First-principles data

When a single Ru adatom on Cu(110) under 3% of biaxial tension is calculated with transition-state theory on PBEsol with r2SCAN+rVV10's prefactor (remark: not checked against measurements; the adatom is metastable, as it's lower once it enters or rearranges the surface; the prefactor is assumed, and may be tenfold off), the single-path rate of place exchange between adatom and surface atom at 25 °C is 2.3e+06 s⁻¹, the single-path rate of place exchange between adatom and surface atom at 100 °C is 3.8e+07 s⁻¹, the single-path rate of place exchange between adatom and surface atom at 250 °C is 9e+08 s⁻¹ and the single-path rate of place exchange between adatom and surface atom at 400 °C is 5.2e+09 s⁻¹.